First-principles data

We ran r²SCAN on HSE06 geometries on the N-F pair (NO–FO) in α-aluminum(III) oxide (charge +1, spin 1/2, about C1 symmetry, nucleus: Al with 5 O at 1.82 to 2.03 Å and 1 N at 2.10 Å, 2.1 Å from the atom with the most spin) and found that its quadrupole coupling eQVzz/h of ²⁷Al is 3.36 MHz and its net spin on the atom (in its Voronoi cell) is 0.017 electrons.
We ran DD-PBE0 on HSE06 geometries on Zr on Al's site next to a vacancy of N in wurtzite AlN (P63mc) (charge -1, spin 1/2, about Cs symmetry, nucleus: Al with 3 N at 1.91 to 1.95 Å, 2.75 Å from the atom with the most spin) and found that its quadrupole coupling eQVzz/h of ²⁷Al is -7.98 MHz and its net spin on the atom (in its Voronoi cell) is 0.059 electrons.